DFT results

L21 ScCu₂Ga, at the r2SCAN equilibrium geometry / r²SCAN + Boltzmann transport with a constant mean free path (remark: this method missed its lab check) / apparent carrier density 1/(e·abs(⟨RH⟩)) at 295 K: 2.43 ×10²² cm⁻³ / ratio of Hall mobility to mean free path (in nm) at 295 K: 1.97 cm²/(V s)
hexagonal NaHg₂ (No. 191), at the r2SCAN equilibrium geometry / PBEsol + Boltzmann transport with a constant mean free path (remark: the same calculation in r2SCAN missed its lab check; the lattice has imaginary phonons at 295 K in one or more functionals) / apparent carrier density 1/(e·abs(⟨RH⟩)) at 295 K: 28.9 ×10²² cm⁻³ / ratio of Hall mobility to mean free path (in nm) at 295 K: 0.165 cm²/(V s)
tetragonal LaCu₄P₃ (No. 129), at the r2SCAN equilibrium geometry / LAK + Boltzmann transport with a constant mean free path (remark: the same calculation in r2SCAN missed its lab check) / apparent carrier density 1/(e·abs(⟨RH⟩)) at 295 K: 0.542 ×10²² cm⁻³ / ratio of Hall mobility to mean free path (in nm) at 295 K: 3.38 cm²/(V s)
hexagonal YMgAl (No. 189), at the r2SCAN equilibrium geometry / PBEsol + Boltzmann transport with a constant mean free path (remark: the same calculation in r2SCAN missed its lab check; the mean Hall coefficient's sign depends on the scattering that is assumed; so anisotropic that a polycrystal's value can lie far from the mean) / apparent carrier density 1/(e·abs(⟨RH⟩)) at 295 K: 0.197 ×10²² cm⁻³ / ratio of Hall mobility to mean free path (in nm) at 295 K: 4.89 cm²/(V s)
hexagonal Mg₂Ga (No. 190), at the r2SCAN equilibrium geometry / LAK + Boltzmann transport with a constant mean free path (remark: the same calculation in r2SCAN missed its lab check) / apparent carrier density 1/(e·abs(⟨RH⟩)) at 295 K: 4.10 ×10²² cm⁻³ / ratio of Hall mobility to mean free path (in nm) at 295 K: 0.772 cm²/(V s)
V3GeC (Cmcm), r2SCAN structure, axes a < c < b / LAK + Boltzmann transport with a constant mean free path (remark: the same calculation in r2SCAN missed its lab check; so anisotropic that a polycrystal's value can lie far from the mean) / apparent carrier density 1/(e·abs(⟨RH⟩)) at 295 K: 2.27 ×10²² cm⁻³ / ratio of Hall mobility to mean free path (in nm) at 295 K: 1.78 cm²/(V s)
MoP2 (Cmc21), r2SCAN structure, axes a < c < b / PBEsol + Boltzmann transport with a constant mean free path (remark: the same calculation in r2SCAN missed its lab check; so anisotropic that a polycrystal's value can lie far from the mean) / apparent carrier density 1/(e·abs(⟨RH⟩)) at 295 K: 0.715 ×10²² cm⁻³ / ratio of Hall mobility to mean free path (in nm) at 295 K: 1.91 cm²/(V s)
cubic BaPdSi (No. 198), at the r2SCAN equilibrium geometry / HSE06 + Boltzmann transport with a constant mean free path (remark: the same calculation in r2SCAN missed its lab check) / apparent carrier density 1/(e·abs(⟨RH⟩)) at 295 K: 0.403 ×10²² cm⁻³ / ratio of Hall mobility to mean free path (in nm) at 295 K: 3.35 cm²/(V s)
hexagonal SrNi₂Ge (No. 194), at the r2SCAN equilibrium geometry / r²SCAN + spin-orbit coupling + Boltzmann transport with a constant mean free path (remark: the same calculation in r2SCAN missed its lab check; so anisotropic that a polycrystal's value can lie far from the mean) / apparent carrier density 1/(e·abs(⟨RH⟩)) at 295 K: 6.26 ×10²² cm⁻³ / ratio of Hall mobility to mean free path (in nm) at 295 K: 0.912 cm²/(V s)
monoclinic cobalt monogermanide, r2SCAN-relaxed structure, b < c < a / LAK + Boltzmann transport with a constant mean free path (remark: the same calculation in r2SCAN missed its lab check; so anisotropic that a polycrystal's value can lie far from the mean) / apparent carrier density 1/(e·abs(⟨RH⟩)) at 295 K: 14.5 ×10²² cm⁻³ / ratio of Hall mobility to mean free path (in nm) at 295 K: 0.355 cm²/(V s)
hexagonal Zr₅ZnSn₃ (No. 193), at the r2SCAN equilibrium geometry / r²SCAN + Boltzmann transport with a constant mean free path (remark: this method missed its lab check; so anisotropic that a polycrystal's value can lie far from the mean) / apparent carrier density 1/(e·abs(⟨RH⟩)) at 295 K: 2.04 ×10²² cm⁻³ / ratio of Hall mobility to mean free path (in nm) at 295 K: 1.42 cm²/(V s)
D0a TaNi₃, r²SCAN meta-GGA geometry, axes labelled b, c, a from longest to shortest / HSE06 + Boltzmann transport with a constant mean free path (remark: the same calculation in r2SCAN missed its lab check; so anisotropic that a polycrystal's value can lie far from the mean) / apparent carrier density 1/(e·abs(⟨RH⟩)) at 295 K: 8.25 ×10²² cm⁻³ / ratio of Hall mobility to mean free path (in nm) at 295 K: 0.553 cm²/(V s)